Computed values

[DFT-PBE] tungsten manganese boride WMn₂B₄ (Immm), (010) slab, thickness t = 6.2 Å: total magnetic moment per atom = 0.62 μB/atom
[PBEsol+D3] sodium lanthanum bismuth iodide NaLaBiI (P4/mmm), neutral iodine vacancy, 32-atom supercell: calculated E_gap (HOMO-LUMO) = 0.000 eV